DFT results

Calculations on the Sc5SbTe4(001) surface (I4/m) (8.7 Å film) with HISS yield a calculated energy gap of 0.00 eV. Calculations on a vanadium-on-Ti substitution (site 1 of 3) in Ti5Mo2C7 (R-3m) (6.67% V) with r²SCAN+SOC yield an electronic DOS in a window of about ±0.4 eV centered on the Fermi energy of 0.265 states/eV per atom. With mBEEF, we obtain for a neutral O vacancy defect (next to 1 Cr and 2 Sc) in Sc2IrCrO8 (Cmmm) (24-atom cell, from the pure elements) (remark: doubtful: it includes the strain energy of another functional's geometry) a defect formation enthalpy ΔHf of 2.24 eV. With PET-OMat-S (machine-learned potential), we obtain for Hf6GeAs2 (P-62m) (remark: without LO-TO splitting) a highest Γ-point phonon frequency of 279 1/cm.